Simulation summary

At the TASK on r2SCAN geometries level, ZnO:Mo (P6₃mc) with [Mo] = 8.8×10²⁰ cm⁻³ (2.08% of Zn sites) (non-SOC calculation, ordered array of neutral impurities, host at its undoped r2SCAN lattice constants) (remark: not checked against measurements) shows a Mo-projected weight of the conduction-band edge of 1.4 % and a spin splitting at the bottom of the conduction band (E$_{minority}$ − E$_{majority}$) of 0.051 eV. At the LAK on r2SCAN geometries level, β-Ga2O3 (C2/m) with Mo on 8.33% of the Ga sites (3.2×10²¹ cm⁻³) (periodic array of neutral dopants, site beside 6 O, at the undoped r2SCAN lattice, no spin-orbit coupling) (remark: not checked against measurements) shows a Mo-projected weight of the conduction-band edge of 2.3 % and a spin splitting at the bottom of the conduction band (E$_{minority}$ − E$_{majority}$) of 0.042 eV. According to r²SCAN, β-Ga2O3 (C2/m) with Mo on 2.5% of the Ga sites (9.5×10²⁰ cm⁻³) (periodic array of neutral dopants, site beside 6 O, at the undoped r2SCAN lattice, no spin-orbit coupling) (remark: not checked against measurements) has a Mo-projected weight of the conduction-band edge of 1.4 % and a spin splitting at the bottom of the conduction band (E$_{minority}$ − E$_{majority}$) of 0.009 eV.